| formula | symmetry | case | functional | remark | lattice thermal conductivity at 200 K [W/(m K)] | lattice thermal conductivity at 400 K [W/(m K)] | lattice thermal conductivity at 600 K [W/(m K)] |
|---|---|---|---|---|---|---|---|
| C | Fd-3m | interstitial F, charge +1, no free-carrier scattering, 1e20 defects/cm³ | r²SCAN + T-matrix and Boltzmann transport | this method missed its lab check on dopants that give free carriers; rough, as an atom is too loosely held to be harmonic | 1660 | 690 | 534 |